Calculated properties

crystal  symmetry  system  method  remark  result
missing O atom with S added, near the boundary of amorphous La2O3 on amorphous SiO2  -  1.8 Å from interface 1 on the amorphous La2O3 side  TASK  one site in one model; the glass itself may hold the carrier; the defect moves or rebonds away from this site; includes a wider rearrangement of the stack; its depth differs with its charge; a broken-symmetry spin state; the same calculation in HSE06 missed its lab check  (0/-2) charge transition level above the VBM of amorphous La2O3 4.51 eV
alpha-Al2O3  -  C atom occupying an Al lattice site (C_Al), μ_tot(q = +1) = 0 μB, μ_tot(q = 0) = 1 μB  DFT-HSE06  -  generalised configuration coordinate offset ΔQ between the +1 and 0 charge states 1.52 amu^½ Å; largest atom displacement on changing charge state, +1/0 0.20 Å
TaC  Fm-3m, #225  freestanding (100) thin film (t = 0.89 nm), 4-layer slab  DFT-r2SCAN  not checked against measurements  excess energy with respect to bulk at 0 K 0.255 eV/atom; effective surface energy γ_eff at 0 K (excess energy per nominal area) 1.64 J m-2
RuSi  Pm-3m, #221  migration of the Sn interstitial  PBEsol on r2SCAN geometries  not checked against measurements  migration energy for three-dimensional diffusion 2.94 eV; transition-state solution energy of Sn, highest saddle, vs. elemental bulk Sn 11.28 eV